Calculated properties

Task: estimate the ωB97X-D3(BJ) result for gaseous Zr(SiMe3)(OMe)3⁺ (doublet, cation of: trimethoxo(trimethylsilyl)zirconium).
Answer: zero-point energy 6.444 eV

Q: What does ωB97X-D3(BJ) give for gaseous MnCp(CO)2(OH2) (name: aquadicarbonyl(cyclopentadienyl)manganese)?
A: The zero-point energy is 3.489 eV.